tetragonal Zr6CN5 (P4/mmm) by r²SCAN+rVV10 -> energy of formation -1.93 eV/atom